DFT results

crystal & theory & remark & ΔEf [eV] \\
\hline
complex of 3-fold coordinated F with an adjacent Sn atom in the polar HfO2 polymorph at a chemical potential offset Δμ(O) = −2 eV & VASP (HSE06 single points, Freysoldt) & Fermi level 2 eV below the conduction edge & 1.58 \\
threefold vacancy beside Ge in ZrO2 at Δμ(O) = −3.75 eV & VASP (PBEsol, Makov-Payne) & Fermi level 2 eV below the conduction edge & 2.13 \\